Simulation summary

Formula, Symmetry, Case, experiment, Method, Remark, Surface energy per unit area [J/m^2]
AgAl₂Ni, P4/mmm, "(110) face, 10.2 Å film", -, LDA, doubtful: it includes the strain energy of another functional's geometry, 1.5
Y4PdNi, C2/c, "(001) surface, 7.7 Å film", -, r2SCAN, -, 1.1
CaZrO3, Cmcm, "(010) surface, 15.5 Å film", -, PBEsol, -, 1.6
Hf₆NZr₂, Fm3̄m, "(111) face, 15.4 Å film", -, r2SCAN+SOC, doubtful: it includes the strain energy of another functional's geometry, 1.9
Mg₂RhSr, R3m, "(112̄0) face, 6.9 Å film", -, r2SCAN, -, 0.8
Pb₃Se₄Sn, I4/mmm, "(100) face, 9.1 Å film", -, HSE06, doubtful: it includes the strain energy of another functional's geometry, 0.2
As₂Be₂LiNa, P3̄m1, "(112̄0) face, 9.5 Å film", -, sX-LDA, doubtful: it includes the strain energy of another functional's geometry, 0.7
Cr, Pm3̄n, "(001) face, 10.7 Å film", "Cr (bcc, Im-3m): mean surface energy 2.2 J/m²", HSE06, doubtful: it includes the strain energy of another functional's geometry, 4.1
Au₃CaZn₃, P6₃/m, "(112̄0) face, 8.3 Å film", -, HSE06, doubtful: it includes the strain energy of another functional's geometry, 0.9
YScIn2N4, I-4m2, "(100) surface, 11.8 Å film", -, WC, doubtful: it includes the strain energy of another functional's geometry, 1.0
BiPd₄Pt₄, I4/mmm, "(100) face, 8.5 Å film", -, r2SCAN, -, 1.7
Ba₂O₇V₂, C2/m, "(110) face, 18.5 Å film", -, r2SCAN, "doubtful: the cells may differ in a second way, such as a distortion that only some of them made, so their differences needn't come from the stated change", 0.4
CoGaMo, I4mm, "(110) face, 13.7 Å film", -, r2SCAN, -, 2.1
In₂O₅V, Cmcm, "(001) face, 10.3 Å film", -, HSE06, doubtful: it includes the strain energy of another functional's geometry, 0.5
CNb₂Si, P6₃/mmc, "(112̄0) face, 4.8 Å film", -, r2SCAN, -, 2.4
CoFeNi₃, Cmcm, "(001) face, 5.2 Å film", -, MEAM (force field), -, 2.1
SrYPt2P2, P-3m1, "(11-20) surface, 6.1 Å film", -, PBEsol, -, 1.4
Lu₂O₅Ti, Cmcm, "(001) face, 10.3 Å film", -, r2SCAN+D3(BJ)-ATM, -, 1.7
CoIr₄Ru₄, I4/mmm, "(100) face, 8.0 Å film", -, PET-OMat-S (machine-learned potential), -, 2.9
AlIn₂Sb₃, Pmmn, "(100) face, 10.0 Å film", -, LDA, doubtful: it includes the strain energy of another functional's geometry, 0.5
GaTeY₂, Cmcm, "(001) face, 8.2 Å film", -, PBEsol, -, 1.1
Ca₂GaPd₆, C2/m, "(001) face, 5.9 Å film", -, PET-MAD-S 1.6 (machine-learned potential), -, 1.1
La2WMoC3, Cm, "(010) surface, 5.1 Å film", -, PBEsol, -, 1.8
Au₄CaCd₂, I4/mmm, "(100) face, 10.6 Å film", -, r2SCAN, -, 1.1
ZrSnO4, C2/c, "(001) surface, 7.6 Å film", -, HISS, doubtful: it includes the strain energy of another functional's geometry, 1.3
Al5NAs4, Cm, "(010) surface, 7.7 Å film", -, vdW-DF3-opt2, doubtful: it includes the strain energy of another functional's geometry, 0.8
SrNi2Ge2, I4/mmm, "(101) surface, 7.6 Å film", -, PBEsol, -, 1.1
BaO, P6₃/mmc, "(101̄0) face, 7.8 Å film", -, HSE06, -, 0.4
Al₃MnRh₂, P4/mmm, "(101) face, 11.2 Å film", -, PBEsol, -, 2.6
AuGaHf₄N₂, P6̄m2, "(112̄0) face, 8.0 Å film", -, vdW-DF2, doubtful: it includes the strain energy of another functional's geometry, 1.5
S₂SeTe₂Zn₅, I4̄m2, "(100) face, 8.1 Å film", -, HISS, doubtful: it includes the strain energy of another functional's geometry, 0.3
GeNiTa, Pnma, "(010) face, 3.7 Å film", -, SG4, doubtful: it includes the strain energy of another functional's geometry, 2.3